GGA-PBE gives the (001) surface of tetragonal WSi2 a surface energy of 2.5 J/m2. r²SCAN predicts that TbCo2P2 (No. 139) (remark: 4f moments left out; the magnetic order is undecided) has a largest atomic moment of 0.86 μB, a magnetisation of 0.00 T, a size of the spin polarisation at Fermi level of 0.0 % and a lead of parallel spins over the best other order of -2 meV per magnetic atom. r²SCAN predicts that Si: silicon with 3 N added, in charge state −1, structure 81ddc7 has an energy from the start of -0.79 eV. r²SCAN gives Ca2AuSi (C2/m) a calculated band gap of 0.0 eV. r²SCAN predicts that CaRu3C (No. 221) has a magnetic moment of 0.0 μB/atom. VASP (PBEsol with hybrid band edges) predicts that SnSe–30% SnS solid solution with 10^19.83 cm⁻³ Na doping, grown at 700 °C (anion share 1) has a log10 of the holes per cm³ of 19.96, a log10 of the compensating charge per cm³ of 15.83, a log10 of the solubility per cm³ of 20.47 and a supersaturation of -0.275 eV. r²SCAN gives PbFCl-type EuOCl (No. 129) a share of the equilibrium shape on {001} of 67 %. r²SCAN gives the (101) surface of RaPd2P2 (P4/nmm) a surface energy of 0.5 J/m2.